Calculated properties

With HSE06 on r2SCAN geometries, we obtain for an H atom (neighbours Ga at 1.57 Å (which has 4 O); nearest O at 2.77 and 2.83 Å) at an O vacancy holding one H (charge +1; as H on metal; the missing O was bonded to 2 Ga and 1 Zn; nearest metals Ga at 1.9 Å, Zn at 2.4 Å, Ga at 2.9 Å, Ga at 3.0 Å and In at 3.5 Å) in a-InGaZnO₄ (remark: such values missed their lab check, which had only other elements; a learned potential made the glass) a quadrupolar coupling C_Q(²H) of 0.072 MHz and an asymmetry parameter η of the electric field gradient tensor of 0.01.